Task: estimate the r²SCAN+rVV10 result for MgPdInSb3 [P3m1].
Answer: energy of formation -0.31 eV per atom

Q: What does DFT-r2SCAN give for Ge2TcO6 [P21/c]?
A: The energy of formation is -1.75 eV per atom.

Q: What does DFT-r2SCAN give for lanthanum monofluoride (LaF) [P4_2/mmc]?
A: The energy of formation is -2.92 eV per atom.

Q: What does DFT-r2SCAN give for TaVPt6 [P4/mmm]?
A: The energy of formation is -0.64 eV per atom.

Q: What does DFT-r2SCAN give for Pd2InF7 [P-1]?
A: The energy of formation is -1.96 eV per atom.

Task: estimate the DFT-r2SCAN result for BaB6O [P4/mmm].
Answer: energy of formation -0.84 eV per atom

Task: estimate the r²SCAN+U result for In2CrO3 [P21/c].
Answer: energy of formation -1.73 eV per atom

Task: estimate the r²SCAN+rVV10 result for Ag3Ga2P3 [Pm].
Answer: energy of formation -0.19 eV per atom

Task: estimate the DFT-r2SCAN result for Y2Ge3N4 [P-3m1].
Answer: energy of formation -0.43 eV per atom

Q: What does r²SCAN+rVV10 give for MgZr2SnO6 [P6_3/mcm]?
A: The energy of formation is -2.87 eV per atom.

Q: What does r²SCAN+U give for CoFe3In3SnO12 [P6_3mc]?
A: The energy of formation is -1.77 eV per atom.

Q: What does DFT-r2SCAN give for YB2C2 [P4/mbm]?
A: The energy of formation is -0.54 eV per atom.

Task: estimate the r²SCAN+U result for Cu4Cd4MnFe3Sn4O20 [Pmm2].
Answer: energy of formation -1.53 eV per atom

Q: What does DFT-r2SCAN give for YMn2Co3 [P6/mmm]?
A: The energy of formation is -0.08 eV per atom.

Task: estimate the r²SCAN+rVV10 result for HgCd3S4 [Pm-3m].
Answer: energy of formation -0.58 eV per atom

Q: What does r²SCAN+rVV10 give for MoNi3As3 [Pmm2]?
A: The energy of formation is -0.28 eV per atom.